Simulation summary

Zr3TiSSe7 (P3m1, #156), neutral missing Se atom (VSe) (site 3 of 7), 36-atom supercell, referenced to the pure elements
functional: PET-MAD-S 1.6 (machine-learned potential)
remark: doubtful: it includes the strain energy of another functional's geometry
formation energy: 2.78 eV

MoWS2Te2 (Cm, #8), substitutional Sb on the Mo site (SbMo), 1/6 substitution
functional: r2SCAN+rVV10
remark: doubtful: it includes the strain energy of another functional's geometry
substitution energy: 4.69 eV

Zn2HgCd2Se3S2 (Cm, #8)
functional: DFT-PBEsol
formation energy: -0.54 eV per atom

wurtzite indium nitride (P6_3mc, #186), (10-10) slab, 12.3 Å thin film
functional: PBE+D3
electron affinity: 4.79 eV
experimental value: InN (P63mc): electron affinity 5.7 eV

C15 Ir2Y (Fd-3m, #227), substitutional Zr on the Y site (ZrY), 12.5% Zr doping
functional: DFT-r2SCAN
remark: doubtful: the average over energy may be far from the value at the Fermi level itself, and can even change the other way
density of states within about 0.4 eV of the Fermi level: 0.706 states/eV per atom

β-cobalt, (001) slab, 10.4 Å thin film
functional: WC
magnetic moment: 1.68 μB per atom

L21 ZnNi2Ge, neutral missing Ge atom (VGe), 32-atom supercell
functional: DFT-r2SCAN
density of states within about 0.4 eV of the Fermi level: 0.519 states/eV per atom

Cd3SSe2 (Cmc2_1, #36)
functional: PBEsol+D3
hole mass (harmonic mean over directions): 0.204 m_e

Be4TeO7 (F-43m, #216), neutral H interstitial (H_i), 48-atom supercell
functional: DFT-PBE
calculated widest gap near the Fermi level: 1.725 eV
calculated gap between filled and empty levels: 0.000 eV

SnMg2SiN4 (I-4, #82), (100) slab, 11.8 Å thin film
functional: PBE+D3
calculated band gap: 0.21 eV

Al2GaP3 (P3m1, #156), (11-20) slab, 7.7 Å thin film
functional: DFT-PBEsol
electron affinity: 4.41 eV

Al4GaInN6 (Cm, #8), substitutional S on the N site (SN) (site 5 of 6), 16.7% S doping
functional: DFT-PBE
remark: doubtful
net spin moment of the cell: 0.440 μB
largest spin moment on one atom: 0.070 μB

TaNbP2 (Pc), (010) surface, 14.1 Å film
functional: PET-OMat-S (machine-learned potential)
surface energy: 2.23 J/m²

1T-platinum ditelluride
functional: SCAN
density of states within about 0.4 eV of the Fermi level: 0.358 states/eV per atom

φ-In2Ag, (101) slab, 6.7 Å thin film
functional: DFT-PBEsol
remark: doubtful
density of states within about 0.2 eV of the Fermi level: 0.470 states/eV per atom

SnSi (Pmma, #51), (100) slab, 10.5-Å-thick slab passivated with hydrogen
functional: DFT (LDA)
ionization energy: 4.49 eV